DFT results

| Compound | Case | Method | Remark | Result |
|---|---|---|---|---|
| bare W(110) | benzenethiol adsorbed, 1.13 nm² cell | transition-state theory on rev-vdW-DF2//r²SCAN+rVV10 | this method missed its lab check on desorption | Arrhenius activation energy of molecular desorption (250 °C) 3.39 eV; log10 of the rate constant of molecular desorption in s⁻¹ (150 °C) -20.3; log10 of the rate constant of molecular desorption in s⁻¹ (250 °C) -12.6; log10 of the rate constant of molecular desorption in s⁻¹ (350 °C) -7.3; log10 of the rate constant of molecular desorption in s⁻¹ (450 °C) -3.6 |
| amorphous SiO$_{2}$ with 4.1 OH per 100 Å² of surface | bis(tert-butylimido)bis(dimethylamido)molybdenum adsorbed on a full inhibitor layer of trimethoxy(propyl)silane (bound by Si(nPr)(OMe)3 + H* → SiC5H13O2* + CH4O; 2.8 per nm²), less one molecule per cell,, in-plane cell area 1.45 nm² | transition-state theory on rev-vdW-DF2//r²SCAN+rVV10 | not checked against measurements; one patch of a glass that a learned potential made; the slab has a lower form; with estimated vibrations | Arrhenius activation energy of molecular desorption (250 °C) 0.74 eV; log10 of the rate constant of molecular desorption in s⁻¹ (150 °C) 10.9; log10 of the rate constant of molecular desorption in s⁻¹ (250 °C) 12.6 |
| amorphous Al$_{2}$O$_{3}$ with 7.2 OH per 100 Å² of surface | iodoethane adsorbed, in-plane cell area 1.11 nm² | transition-state theory on HSE06-D3(BJ)//r²SCAN+rVV10 | not checked against measurements; one patch of a glass that a learned potential made; the slab has a lower form | Arrhenius activation energy of molecular desorption (250 °C) 0.66 eV; log10 of the rate constant of molecular desorption in s⁻¹ (150 °C) 8.5; log10 of the rate constant of molecular desorption in s⁻¹ (250 °C) 10.1; log10 of the rate constant of molecular desorption in s⁻¹ (350 °C) 11.1; log10 of the rate constant of molecular desorption in s⁻¹ (450 °C) 11.8 |
| amorphous Si$_{3}$N$_{4}$ with 4.3×10¹⁴ cm⁻² NH$_{2}$ and 4.3×10¹⁴ cm⁻² NH | MoCl5 adsorbed on a full inhibitor layer of hexafluoroacetylacetone (enol) (bound by Hhfac + NH2* → C5HO2F6* + NH3; 1.7 per nm²), less one molecule per cell,, in-plane cell area 1.16 nm² | transition-state theory on r²SCAN+rVV10 | not checked against measurements; one patch of a glass that a learned potential made; the slab has a lower form; with estimated vibrations | Arrhenius activation energy of molecular desorption (400 °C) 1.25 eV; log10 of the prefactor of molecular desorption in s⁻¹ (400 °C) 18.0; log10 of the rate constant of molecular desorption in s⁻¹ (250 °C) 5.9; log10 of the rate constant of molecular desorption in s⁻¹ (400 °C) 8.6; log10 of the rate constant of molecular desorption in s⁻¹ (550 °C) 10.3 |
| amorphous HfO$_{2}$ with 6.7 OH per 100 Å² of surface | dichlorobis(cyclopentadienyl)hafnium adsorbed on a full inhibitor layer of bis(dimethylamino)dimethylsilane (bound by SiMe2(NMe2)2 + H* → SiC4H12N* + C2H7N; 1.7 per nm²), less one molecule per cell,, in-plane cell area 1.19 nm² | transition-state theory on optB88-vdW//r²SCAN+rVV10 | not checked against measurements; one patch of a glass that a learned potential made; with estimated vibrations | Arrhenius activation energy of molecular desorption (250 °C) 1.44 eV; log10 of the rate constant of molecular desorption in s⁻¹ (150 °C) 0.5; log10 of the rate constant of molecular desorption in s⁻¹ (250 °C) 3.8; log10 of the rate constant of molecular desorption in s⁻¹ (350 °C) 6.0 |
| TiN(111) capped by 1 ML O in the next-layer N positions, with one in three O bearing H | RuO4 adsorbed, in-plane cell area 0.93 nm² | transition-state theory on optB88-vdW//r²SCAN+rVV10 | not checked against measurements; includes a rearrangement of the surface | Arrhenius activation energy of molecular desorption (250 °C) 3.10 eV; log10 of the rate constant of molecular desorption in s⁻¹ (150 °C) -20.6; log10 of the rate constant of molecular desorption in s⁻¹ (250 °C) -13.5; log10 of the rate constant of molecular desorption in s⁻¹ (350 °C) -8.8; log10 of the rate constant of molecular desorption in s⁻¹ (450 °C) -5.3 |
| clean Mo(110) | trimethylindium adsorbed on a full inhibitor layer of (dimethylamino)trimethylsilane (bound by SiMe3(NMe2) → SiC5H14N* + ½ H2; 2.0 per nm²), less one molecule per cell,, in-plane cell area 1.54 nm² | transition-state theory on rev-vdW-DF2//r²SCAN+rVV10 | not checked against measurements; with estimated vibrations | Arrhenius activation energy of molecular desorption (250 °C) 0.47 eV; log10 of the rate constant of molecular desorption in s⁻¹ (150 °C) 10.7; log10 of the rate constant of molecular desorption in s⁻¹ (250 °C) 11.8; log10 of the rate constant of molecular desorption in s⁻¹ (350 °C) 12.5 |
| clean Ru(0001) | dicarbonyl(cyclopentadienyl)(ethyl)ruthenium adsorbed on a full inhibitor layer of acetylacetone (enol) (bound by Hacac → C5H7O2* + ½ H2; 2.5 per nm²), in-plane cell area 1.57 nm² | transition-state theory on optB88-vdW//r²SCAN+rVV10 | not checked against measurements; with estimated vibrations | Arrhenius activation energy of molecular desorption (250 °C) 0.83 eV; log10 of the rate constant of molecular desorption in s⁻¹ (150 °C) 8.1; log10 of the rate constant of molecular desorption in s⁻¹ (250 °C) 10.0; log10 of the rate constant of molecular desorption in s⁻¹ (350 °C) 11.2 |